Simulation summary

We ran rev-vdW-DF2 on CO on O-precovered Rh(211) (15.0 O/nm²) (lateral cell area: 1.07 nm²) (remark: an adsorbed state may be short-lived; the search may have missed a lower arrangement of the layer) and found that its Bader charge on the adsorbate (net) is -0.04 e, its change in work function due to adsorption is 0.07 eV and its highest harmonic vibrational frequency of the adsorbate is 1961 cm⁻¹.
We ran rev-vdW-DF2 on MoO2(NH)Cl2 on β-Mo2N(001) with both Mo and N atoms in the terminating layer and found that its Bader charge on the adsorbate (net) is -1.82 e, its ΔWF on adsorption, 1.08 nm² per adsorbate is 1.16 eV and its highest harmonic vibrational frequency of the adsorbate is 3375 cm⁻¹.
When SiMe3Cl adsorbed on bare Si(100), with buckled dimers (p(2×2)) (coverage 0.85 per nm², intact) is calculated with r²SCAN+rVV10 (remark: at best metastable, as a reacted form is lower in r2SCAN+rVV10), the Bader charge on the adsorbate (net, positive for electron loss) is 0.02 e and the change in vacuum level on adsorption is -1.32 eV.
When adsorbed Ni(CH3N(CH3)CH2C(CH3)O) fragment on the Si-terminated (111) facet of NiSi2 is calculated with rev-vdW-DF2, the Bader charge on the adsorbate (net) is -1.40 e, the ΔWF on adsorption, 1.15 nm² per adsorbate is -0.84 eV and the highest harmonic vibrational frequency of the adsorbate is 3047 cm⁻¹.
We ran r²SCAN+rVV10 on CoCp(CO)2 adsorbed on bare C54-TiSi2(001) (adsorbed without dissociation, 0.64/nm²) (remark: the thin slab distorts; the surface is metastable, as it has a lower form; at best metastable, as a reacted form is lower in r2SCAN+rVV10; a bond of the surface opens) and found that its Bader charge on the adsorbate (net, positive for electron loss) is -3.11 e and its adsorbate-induced work function change is -0.14 eV.
When CH2C(CH)CH2 on CsCl-structured RuSi(110), mixed Ru/Si termination is calculated with rev-vdW-DF2, the Bader charge on the adsorbate (net) is -1.00 e, the ΔWF on adsorption, 0.97 nm² per adsorbate is -0.55 eV and the highest harmonic vibrational frequency of the adsorbate is 3107 cm⁻¹.
When adsorbed CH3C(CH)O on Ir(111) is calculated with rev-vdW-DF2, the Bader charge on the adsorbate (net) is -0.35 e, the ΔWF on adsorption, 1.03 nm² per adsorbate is -0.95 eV and the highest harmonic vibrational frequency of the adsorbate is 3061 cm⁻¹.
We ran rev-vdW-DF2 on Mo(cyclo[CCHCHCHCHCH]) adsorbed on Mo(321) precovered with 7.2 C per nm² (lateral cell area: 1.11 nm²) (remark: the surface itself rearranges; the layer rearranges into a higher form than its reference, and a lower one may exist) and found that its Bader charge on the adsorbate (net) is -1.14 e, its change in work function due to adsorption is -0.42 eV and its highest harmonic vibrational frequency of the adsorbate is 3074 cm⁻¹.
We ran rev-vdW-DF2 on CCHCC on Al/Ir-terminated IrAl(110) and found that its Bader charge on the adsorbate (net) is -1.33 e, its ΔWF on adsorption, 1.02 nm² per adsorbate is -0.44 eV and its highest harmonic vibrational frequency of the adsorbate is 3071 cm⁻¹.
We ran rev-vdW-DF2 on cyclo[C(CC)CHCH(O)CHCH](ads) on Ru(10-11) and found that its Bader charge on the adsorbate (net) is -1.54 e, its ΔWF on adsorption, 0.93 nm² per adsorbate is -0.63 eV and its highest harmonic vibrational frequency of the adsorbate is 3066 cm⁻¹.
We ran r²SCAN+rVV10 on ZnMe2 adsorbed on α-quartz SiO2(0001) with 9.7 geminal silanols per nm² (coverage 0.70 per nm², intact) and found that its Bader charge on the adsorbate (net, positive for electron loss) is 0.00 e and its change in vacuum level on adsorption is 0.08 eV.
When TiCl4 adsorbed on AlN(0001), with three F for every four top Al atoms (coverage 1.00 per nm², intact) is calculated with r²SCAN+rVV10 (remark: the slab has an unscreened polarization field; a bond of the surface opens), the Bader charge on the adsorbate (net, positive for electron loss) is 0.00 e and the change in vacuum level on adsorption is 0.39 eV.
When adsorbed CCCH2CHO on W(110) is calculated with rev-vdW-DF2, the Bader charge on the adsorbate (net) is -2.21 e, the ΔWF on adsorption, 1.14 nm² per adsorbate is -0.45 eV and the highest harmonic vibrational frequency of the adsorbate is 3045 cm⁻¹.
When HCO surface species on an Al3Ti(110) slab with aluminum termination is calculated with rev-vdW-DF2, the Bader charge on the adsorbate (net) is -1.96 e, the ΔWF on adsorption, 1.4 nm² per adsorbate is -0.04 eV and the highest harmonic vibrational frequency of the adsorbate is 2994 cm⁻¹.
When AlMe3 adsorbed on bare InP(110) (coverage 0.68 per nm², intact) is calculated with r²SCAN+rVV10, the Bader charge on the adsorbate (net, positive for electron loss) is 0.09 e and the change in vacuum level on adsorption is 0.01 eV.
We ran rev-vdW-DF2 on ZrI2 adsorbed on Si-terminated ZrSi2(021) (axes c < a < b) and found that its Bader charge on the adsorbate (net) is 0.38 e, its ΔWF on adsorption, 0.92 nm² per adsorbate is -0.12 eV and its highest harmonic vibrational frequency of the adsorbate is 213 cm⁻¹.